Simulation summary

[LAK] CaMgYZn (P4mm): average Fermi velocity = 3.608 10⁵ m/s
[DFT (LDA)] gallium (Cmcm, #63), at 12 GPa (remark: doubtful): average Fermi velocity = 15.27 10⁵ m/s
[WC] AgInSn2 (Pmm2, #25): average Fermi velocity = 8.976 10⁵ m/s
[WC] LaNi2Ga (R-3m, #166), on the lattice of LaNi2Si: average Fermi velocity = 4.040 10⁵ m/s
[r²SCAN+rVV10] AuZn (P-6m2, #187) (remark: doubtful): average Fermi velocity = 10.39 10⁵ m/s
[LDA (VWN)] Pd2In (R3m, #160) (remark: doubtful): average Fermi velocity = 6.216 10⁵ m/s
[DFT-r2SCAN] ω-titanium: average Fermi velocity = 2.239 10⁵ m/s
[DFT-PBEsol] Zn3Al (Cmmm, #65): average Fermi velocity = 13.68 10⁵ m/s, Drude plasma energy ħω_p averaged over directions = 10.88 eV, ⟨ρλ⟩ (orientational average) = 6.381 10⁻¹⁶ Ω m²
[DFT (LDA)] Cd2ScGe (P4/mmm), on the lattice of Mg2ScGe (remark: doubtful): average Fermi velocity = 7.569 10⁵ m/s
[DFT (LDA)] MgScGa2 (P4/mmm) (remark: doubtful): average Fermi velocity = 7.696 10⁵ m/s
[optB88-vdW] MgNbPt2 (P4/mmm, #123) (remark: doubtful): average Fermi velocity = 5.406 10⁵ m/s
[DFT-r2SCAN] MgCd3 (I4/mmm, #139) (remark: doubtful): average Fermi velocity = 12.01 10⁵ m/s